Calculated properties

compound	space group	system	theory	remark	result
3C-SiC	F-43m, No. 216	O_i, charge-neutral	r2SCAN + T-matrix	not checked against measurements; rough, as an atom is too loosely held to be harmonic	resonance frequency for phonon scattering 0.81 THz
gas-phase dissociative electron attachment e⁻ + GeH3(OiPr) → GeH3⁻ + OiPr	-	-	PBE0-D3(BJ)//ωB97X-D3(BJ)	not checked against measurements	reaction threshold energy from thermochemistry at 0 K 1.98 eV
solid Ga(CH2SiMe3)3 (CH2SiMe3 has SMILES C[Si](C)(C)[CH2-])	-	molecular crystal, SG P-1, 2 f.u./primitive cell, hypothetical packing modeled on the In analog	rev-vdW-DF2	this method missed its lab check on differences between like compounds; this functional's sublimation energies depend on the pseudopotentials	vibrationless sublimation energy Δ_subE at 0 K 109.2 kJ/mol; subl. enthalpy (298 K, ΔE_static − 2RT approximation) 104.3 kJ/mol; static sublimation energy without molecular relaxation 136.8 kJ/mol; energy change on relaxing an isolated molecule from its crystal geometry -27.5 kJ/mol
methylated amorphous SiO2 with 2.8 Si-CH3/nm² and 1.4 OH/nm² (model of SiOCH)	-	reaction Ru(chd)(CO)3 → Ru(chd)(CO)2* + CO (Ru(chd)(CO)3 = tricarbonyl(1,3-cyclohexadiene)ruthenium) at a full inhibitor layer of bis(dimethylamino)dimethylsilane (bound by SiMe2(NMe2)2 + H* → SiC4H12N* + C2H7N; 0.7 per nm²), 10 Pa gas pressure, 1.45 nm² cell	transition-state theory on rev-vdW-DF2//r2SCAN+rVV10	not checked against measurements; a spectator ligand has slipped on or left its metal; from a constrained structure, not a true saddle; one patch of a glass that a learned potential made; the constraint may raise the top; the slab may have a lower form; the true top may be higher; with estimated vibrations	log10 of the site-normalised net rate (s⁻¹) at 150 °C, parallel reactions not considered -25.2; log10 of the site-normalised net rate (s⁻¹) at 250 °C, parallel reactions not considered -20.6; log10 of the site-normalised net rate (s⁻¹) at 350 °C, parallel reactions not considered -17.5
amorphous Si3N4 substrate covered with NH2 at 4.3 per nm² and NH at 4.3 per nm²	-	etch step (*N)SiF3 + HCl(g) → *NH + SiClF3(g) (HCl breaking the last Si-N back bond; once the site has reacted with 2 HF), reacting Si initially has nearest neighbors F at 1.58, 1.58 and 1.58 Å and N at 1.67 Å and loses its bond to the one at 1.67 Å, 1.16 nm² cell	r2SCAN+rVV10	not checked against measurements; one patch of a glass that a learned potential made; one site of one small amorphous model; the surface is metastable, as it has a lower form	energy of adsorption before reaction (negative = favourable) -0.30 eV
amorphous InGaZnO_x (In/Ga/Zn molar ratio 1/1/2)	-	Zn atom (bonded to 5 O; 3.01 Å from the defect) at interstitial H (charge -1; as H on metal; nearest metals Zn at 1.7 Å, Zn at 1.7 Å, Zn at 2.7 Å, In at 2.9 Å and Zn at 3.0 Å)	r2SCAN meta-GGA	not checked against measurements; a learned potential made the glass; usually not the lowest form at this charge; without the cell's charged background, about 0.2 eV higher per unit of positive charge; with the core hole its sign may differ	initial-state ΔBE(Zn 1s) vs. the Zn mean in the defect-free film 0.14 eV; initial-state Zn 1s core-level binding energy shift relative to the same atom in the defect-free structure 0.07 eV
model Cu native oxide (Cu2O(100), [μ-OH] = 5.6 nm⁻²) vs. model SiOCH (methylated a-SiO2, [Si-CH3] = 2.8 nm⁻², [OH] = 1.4 nm⁻²)	-	initial uptake of bis(ethylcyclopentadienyl)ruthenium after the inhibitor acetic acid (100 Pa; a layer with a one-molecule gap in each cell wherever it stays, which leaves SiOCH with none), precursor supplied at 10 Pa	transition-state theory on r2SCAN+rVV10 (no better than guessing on published processes)	this method missed its lab check on sticking probabilities; first steps on ideal surfaces, not a film's selectivity; one patch of a glass that a learned potential made; the limits are for a further step that takes 1 s or no time; the slab may have a lower form; this approach missed its lab check on selectivity; uptake on SiOCH may be too high; uptake on oxidised Cu may be too low	lower limit of log10 of the uptake rate on oxidized Cu over that on SiOCH at 150 °C 2.8; upper bound on log10(r_ox-Cu/r_SiOCH) at 150 °C 6.7
gas-phase reaction VHCl3 → VCl3 + H	-	-	ωB97M(2)//PBE0-D3(BJ)	not checked against measurements	bond dissociation enthalpy at 298 K 186.9 kJ/mol